First-principles data

formula & symmetry & system & theory & remark & ionization potential [eV] \\
\hline
MoSTe & R3m & two-dimensional crystal, 2-layer slab & LDA & doubtful & 6.1 \\